formula; symmetry; method; remark; E_f [eV/atom]; experiment
Sn2W2S3Se5; P3m1; LAK; doubtful: it includes the strain energy of another functional's geometry; -0.26; -
VFe2; Fd-3m; MACE-MPA-0 (machine-learned potential); -; -0.03; -
Cu2CdSiO2Te2; C2; DFT (r2SCAN); -; -0.84; -
Pt4Au2Ag3; C2/m; hybrid DFT (HSE06); -; 0.01; -
Ag3InAl2Se6; I-4; PET-MAD-S 1.6 (machine-learned potential); -; -0.67; -
Hf3Zr3PtSb2; P-62m; PET-MAD-S 1.6 (machine-learned potential); -; -0.79; -
NiAuSn; I4/mmm; MACE-MPA-0 (machine-learned potential); -; -0.12; -
TiSnTaTe6; P3m1; optB88-vdW; doubtful: it includes the strain energy of another functional's geometry; -0.32; -
HfCoGe2; P4/nmm; hybrid DFT (HSE06); -; -0.39; -
NbRuFeIn; F-43m; hybrid DFT (HSE06); -; -0.01; -
HgSnSTe; I-4m2; DFT (LDA); doubtful: it includes the strain energy of another functional's geometry; -0.20; -
K6H2ClF3; Cm; hybrid DFT (HSE06); -; -1.79; -
Ta2Ge; I4/mcm; DFT (LDA); doubtful: it includes the strain energy of another functional's geometry; -0.30; -
IrCu11; P-62m; BEEF-vdW; -; 0.04; -
Zr2TiSe6; P-31m; DFT (r2SCAN); doubtful: it includes the strain energy of another functional's geometry; -1.47; -
Cr7Ge; Pm-3; TM; -; 0.01; -
Ba2Ag4Sn3Pb; P-4m2; GAM; -; -0.12; -
CaPt2ZnSi; P4/nmm; r²SCAN-L; -; -0.87; -
TiFeNiZn; F-43m; hybrid DFT (HSE06); doubtful: it includes the strain energy of another functional's geometry; -0.03; -
Nb2C; P-3m1; DFT (PBEsol); -; -0.55; Nb2C (phase not stated): formation enthalpy -45.4 kcal/mol (298 K)
C12H32N2O9; C2; r²SCAN+D3(BJ); -; -0.46; -
Fe3PbTe2; P63/mmc; hybrid DFT (HSE06); doubtful: it includes the strain energy of another functional's geometry; 0.13; -
Sc2Zr3N4; P-3m1; DFT (PBEsol); -; -1.83; -
Ag12In3Bi; Im-3m; DFT (PBEsol); -; -0.02; -